r2SCAN meta-GGA run on PdVSe₄ (space group P-3m1, No. 164) finished: formation energy from the elements = -0.55 eV per atom
r2SCAN+U run on Sr₄Ni₂O₇ (space group P2₁/c, No. 14) finished: bulk modulus B_0 = 111 GPa
r2SCAN meta-GGA run on Sn₅Ge₄ (space group I-4m2, No. 119) finished: cell volume per atom = 29.5 A^3/atom
r2SCAN+rVV10 run on PbGe₃TeSe₃ (space group Pm-3m, No. 221) finished: total magnetic moment per atom = 0.00 μB per atom
r2SCAN meta-GGA run on Hf₂Cu₇ (space group C2/m, No. 12), no spin finished: density ρ = 10.95 g/cm³, energy of cohesion = 4.61 eV per atom, N(E_F) = 0.555 per eV per atom
r2SCAN meta-GGA run on SrPbAc₂Ni₂Ru₂O₁₂ (space group P-1, No. 2) finished: bulk modulus B_0 = 161 GPa
r2SCAN meta-GGA run on Hf₃WN₆ (space group P222₁, No. 17) finished: density ρ = 10.82 g/cm³, ΔE vs. competing phases = 10 meV atom⁻¹, energy of cohesion = 7.05 eV per atom
r2SCAN meta-GGA run on Li3WO4(OH) (space group P63mc), (20-23) surface finished: E_surf = 0.42 J m⁻²
r2SCAN+U run on Ca2Fe2O5 (space group Pnma) finished: maximum local magnetic moment = 3.89 μB, saturation magnetization = 0.00 T, energy change from FM to the most stable non-FM ordering = -234 meV per magnetic atom [lab value: ordered moment = 4.5 μB (for Fe, 4.2 K)]
r2SCAN meta-GGA run on o-lithium tetrahydridoborate finished: H₂ release energy = 0.65 eV per molecule, weight fraction released as H₂ in the first step = 10.03 %
r2SCAN meta-GGA run on W₉Si₅ (space group I4/mcm, No. 140) finished: formation energy from the elements = -0.05 eV per atom
r2SCAN meta-GGA run on Ni₃Sn (space group P6₃/mmc, No. 194) finished: density ρ = 9.77 g/cm³, ΔE vs. competing phases = 8 meV atom⁻¹, energy of cohesion = 4.43 eV per atom, N(E_F) = 0.51 per eV per atom